Computed values

Cd2SSe (space group P4/nmm) (at 1.5 GPa) was studied in rVV10, where its volume equals 22.1 Å^3/atom.